We ran r2SCAN+U on Na3Mg2MoO6 (C2/m) and found that its Mo NQCC (absolute value) is 3.66 MHz and its maximum molybdenum nuclear quadrupole resonance (NQR) frequency is 1.08 MHz.